compound	space group	theory	remark	ratio of bulk to shear moduli (K/G)	longitudinal wave velocity [km s⁻¹]	transverse wave speed c_T [km s⁻¹]	average sound speed v_avg [km s⁻¹]	Debye temperature θ_D [K]	minimum lattice thermal conductivity [W/mK]
CuFe2MnN	P4/mmm	r2SCAN	metallic, and in good metals electrons carry most of the heat	3.04	5.91	2.82	3.18	422	1.3
In3CuY2	P3m1	r2SCAN	metallic, and in good metals electrons carry most of the heat	1.51	4.37	2.59	2.87	297	0.64
CuPtSr2	P21/m	r2SCAN	metallic, and in good metals electrons carry most of the heat	1.87	3.28	1.83	2.04	202	0.43
Sc8PTe3S3	R-3m	r2SCAN	metallic, and in good metals electrons carry most of the heat	1.58	5.64	3.30	3.66	389	0.87
InNiPt2	P4/mmm	r2SCAN	metallic, and in good metals electrons carry most of the heat	2.53	4.44	2.26	2.53	304	0.81
Zn3PtIrRhY3	P-6	r2SCAN	metallic, and in good metals electrons carry most of the heat	3.25	4.16	1.94	2.19	244	0.63
SnIn5Sr3Ba2	P-6m2	r2SCAN	metallic, and in good metals electrons carry most of the heat	1.90	3.18	1.77	1.97	181	0.36
La3SbO7	Cmcm	r2SCAN	-	1.87	5.81	3.25	3.61	436	1.1